{"formula": "MgO₂", "sg": "Pa3̄, #205", "case": "cobalt-for-magnesium substitution, 1 of 16 replaced", "xc": "PBEsol+DMFT", "largest lasting moment of a d shell in the paramagnet [μB]": 2.872, "largest instantaneous moment of a d shell [μB]": 2.899}
{"formula": "LaCo2B2", "sg": "I4/mmm", "case": "(100) surface, 7.1 Å film", "xc": "DFT-PBEsol", "surface energy [J/m2]": 2.4}